| Compound | Space group | Theory | Result |
|---|---|---|---|
| TiNbN2 | Imma | DFT (PBE) | density of states N(E) averaged over approximately E_F ± 0.4 eV 0.449 states/eV per atom; highest Γ-point phonon frequency of the simulation cell 579.2 1/cm; relative energy vs. P4/mmm ordering -7.469 meV atom⁻¹ |
| InAlAsSb | Pmm2 | PET-OMat-S (machine-learned potential) | average volume per atom 30 Å^3/atom |